r2SCAN meta-GGA run on Ta4RuC2 (No. 63) finished: mean atoms-in-molecules (AIM) basin volume for Ta = 13.2 Å³, mean atoms-in-molecules (AIM) basin volume for Ru = 20.4 Å³, mean atoms-in-molecules (AIM) basin volume for C = 11.7 Å³
r2SCAN meta-GGA run on La2ZrCu (No. 65) finished: mean atoms-in-molecules (AIM) basin volume for La = 32.8 Å³, mean atoms-in-molecules (AIM) basin volume for Zr = 22.4 Å³, mean atoms-in-molecules (AIM) basin volume for Cu = 22.1 Å³
r2SCAN meta-GGA run on CuAgGa4 (No. 123) finished: mean atoms-in-molecules (AIM) basin volume for Cu = 14.7 Å³, mean atoms-in-molecules (AIM) basin volume for Ag = 21.0 Å³, mean atoms-in-molecules (AIM) basin volume for Ga = 17.3 Å³
r2SCAN meta-GGA run on MoCrRh4 (No. 38) finished: mean atoms-in-molecules (AIM) basin volume for Mo = 12.8 Å³, mean atoms-in-molecules (AIM) basin volume for Cr = 10.1 Å³, mean atoms-in-molecules (AIM) basin volume for Rh = 15.1 Å³
r2SCAN+rVV10 run on C9H9Cl3 (No. 2) finished: mean atoms-in-molecules (AIM) basin volume for C = 9.3 Å³, mean atoms-in-molecules (AIM) basin volume for H = 6.2 Å³, mean atoms-in-molecules (AIM) basin volume for Cl = 27.2 Å³
r2SCAN+U run on Cs2NaMnF6 (No. 12) finished: mean atoms-in-molecules (AIM) basin volume for Cs = 32.8 Å³, mean atoms-in-molecules (AIM) basin volume for Na = 8.0 Å³, mean atoms-in-molecules (AIM) basin volume for Mn = 7.5 Å³, mean atoms-in-molecules (AIM) basin volume for F = 15.2 Å³
r2SCAN+rVV10 run on C16H16N2O4S (No. 4) finished: mean atoms-in-molecules (AIM) basin volume for C = 10.0 Å³, mean atoms-in-molecules (AIM) basin volume for H = 5.9 Å³, mean atoms-in-molecules (AIM) basin volume for O = 16.9 Å³, mean atoms-in-molecules (AIM) basin volume for N = 10.3 Å³, mean atoms-in-molecules (AIM) basin volume for S = 16.8 Å³
r2SCAN+rVV10 run on La3PTe2 (No. 12) finished: mean atoms-in-molecules (AIM) basin volume for La = 24.0 Å³, mean atoms-in-molecules (AIM) basin volume for P = 33.6 Å³, mean atoms-in-molecules (AIM) basin volume for Te = 42.1 Å³
r2SCAN meta-GGA run on U2RhSi3 (No. 191) finished: mean atoms-in-molecules (AIM) basin volume for U = 21.0 Å³, mean atoms-in-molecules (AIM) basin volume for Rh = 21.1 Å³, mean atoms-in-molecules (AIM) basin volume for Si = 17.7 Å³
r2SCAN+rVV10 run on ordered TlI0.25Br0.75 (No. 65) finished: mean atoms-in-molecules (AIM) basin volume for Tl = 33.2 Å³, mean atoms-in-molecules (AIM) basin volume for I = 48.6 Å³, mean atoms-in-molecules (AIM) basin volume for Br = 39.5 Å³
r2SCAN meta-GGA run on Ta3MoMn2 (No. 123) finished: mean atoms-in-molecules (AIM) basin volume for Ta = 14.9 Å³, mean atoms-in-molecules (AIM) basin volume for Mo = 17.1 Å³, mean atoms-in-molecules (AIM) basin volume for Mn = 14.2 Å³
r2SCAN meta-GGA run on Hf3Rh2CuGaAl2 (No. 38) finished: mean atoms-in-molecules (AIM) basin volume for Hf = 13.8 Å³, mean atoms-in-molecules (AIM) basin volume for Rh = 24.1 Å³, mean atoms-in-molecules (AIM) basin volume for Cu = 20.7 Å³, mean atoms-in-molecules (AIM) basin volume for Ga = 16.7 Å³, mean atoms-in-molecules (AIM) basin volume for Al = 10.6 Å³
r2SCAN meta-GGA run on NiCu3 (No. 225) finished: mean atoms-in-molecules (AIM) basin volume for Ni = 11.4 Å³, mean atoms-in-molecules (AIM) basin volume for Cu = 11.1 Å³
r2SCAN meta-GGA run on TiMoAl2 (P4/mmm) finished: mean atoms-in-molecules (AIM) basin volume for Ti = 10.7 Å³, mean atoms-in-molecules (AIM) basin volume for Mo = 22.3 Å³, mean atoms-in-molecules (AIM) basin volume for Al = 14.2 Å³
r2SCAN meta-GGA run on YCu2Sb2 (No. 63) finished: mean atoms-in-molecules (AIM) basin volume for Y = 16.3 Å³, mean atoms-in-molecules (AIM) basin volume for Cu = 13.9 Å³, mean atoms-in-molecules (AIM) basin volume for Sb = 29.4 Å³
r2SCAN meta-GGA run on AgMnSnS4 (No. 74) finished: mean atoms-in-molecules (AIM) basin volume for Ag = 21.6 Å³, mean atoms-in-molecules (AIM) basin volume for Mn = 10.6 Å³, mean atoms-in-molecules (AIM) basin volume for Sn = 14.8 Å³, mean atoms-in-molecules (AIM) basin volume for S = 25.0 Å³
r2SCAN meta-GGA run on Pd3Bi (No. 139) finished: mean atoms-in-molecules (AIM) basin volume for Pd = 16.7 Å³, mean atoms-in-molecules (AIM) basin volume for Bi = 19.1 Å³
r2SCAN meta-GGA run on Yb3CoSn6 (No. 63) finished: mean atoms-in-molecules (AIM) basin volume for Yb = 17.6 Å³, mean atoms-in-molecules (AIM) basin volume for Co = 16.2 Å³, mean atoms-in-molecules (AIM) basin volume for Sn = 28.9 Å³
r2SCAN+rVV10 run on C14H26Cl4Hg2N2O4P2S2 (No. 2) finished: mean atoms-in-molecules (AIM) basin volume for S = 31.2 Å³, mean atoms-in-molecules (AIM) basin volume for Cl = 31.7 Å³
r2SCAN meta-GGA run on KLi6RuO6 (No. 166) finished: mean atoms-in-molecules (AIM) basin volume for K = 17.4 Å³, mean atoms-in-molecules (AIM) basin volume for Li = 2.8 Å³, mean atoms-in-molecules (AIM) basin volume for Ru = 10.1 Å³, mean atoms-in-molecules (AIM) basin volume for O = 15.2 Å³
r2SCAN+rVV10 run on Y6Ge2SiSe3 (C2/m) finished: mean atoms-in-molecules (AIM) basin volume for Y = 16.0 Å³, mean atoms-in-molecules (AIM) basin volume for Ge = 34.0 Å³, mean atoms-in-molecules (AIM) basin volume for Si = 33.9 Å³, mean atoms-in-molecules (AIM) basin volume for Se = 32.9 Å³
r2SCAN meta-GGA run on Ti3Nb2Pd (No. 123) finished: mean atoms-in-molecules (AIM) basin volume for Ti = 11.9 Å³, mean atoms-in-molecules (AIM) basin volume for Nb = 21.6 Å³, mean atoms-in-molecules (AIM) basin volume for Pd = 22.0 Å³
r2SCAN+U run on In2VO5 (No. 63) finished: mean atoms-in-molecules (AIM) basin volume for In = 12.8 Å³, mean atoms-in-molecules (AIM) basin volume for V = 7.2 Å³, mean atoms-in-molecules (AIM) basin volume for O = 14.5 Å³
r2SCAN meta-GGA run on CeSi2 (I41/amd) finished: mean atoms-in-molecules (AIM) basin volume for Ce = 20.7 Å³, mean atoms-in-molecules (AIM) basin volume for Si = 20.1 Å³